* Ba1 Gd1 Sb1 (space group #139), face: (0 0 1): r2SCAN+rVV10, with faces that a learned potential relaxed and DFT didn't formation energy of a 5 nm particle, from slabs that a learned potential relaxed and DFT didn't -0.881 eV per atom
* hexagonal LaCl3 (space group P63/m), face: (0 0 1): r2SCAN, with faces that a learned potential relaxed and DFT didn't formation energy of a 5 nm particle, from slabs that a learned potential relaxed and DFT didn't -2.721 eV per atom
* Ca2 Sb1 (space group #139), face: (0 0 1): r2SCAN+rVV10, with faces that a learned potential relaxed and DFT didn't formation energy of a 5 nm particle, from slabs that a learned potential relaxed and DFT didn't -0.896 eV per atom
* Li1 Nd1 O2 (space group #62): r2SCAN, with faces that a learned potential relaxed and DFT didn't formation energy of a 5 nm particle, from slabs that a learned potential relaxed and DFT didn't -2.874 eV per atom
* NdNi2As2 (space group I4/mmm), face: (0 0 1): r2SCAN, with faces that a learned potential relaxed and DFT didn't formation energy of a 5 nm particle, from slabs that a learned potential relaxed and DFT didn't -0.709 eV per atom
* S1 Si2 Te1 Zr2 (space group #99), face: (0 0 1): r2SCAN+rVV10, with faces that a learned potential relaxed and DFT didn't formation energy of a 5 nm particle, from slabs that a learned potential relaxed and DFT didn't -0.960 eV per atom
* Nd1 Ni1 Si2 (space group #63), face: (0 1 0): r2SCAN, with faces that a learned potential relaxed and DFT didn't formation energy of a 5 nm particle, from slabs that a learned potential relaxed and DFT didn't -0.625 eV per atom
* Ba1 Ni1 Sn3 (space group #107): r2SCAN, with faces that a learned potential relaxed and DFT didn't formation energy of a 5 nm particle, from slabs that a learned potential relaxed and DFT didn't -0.319 eV per atom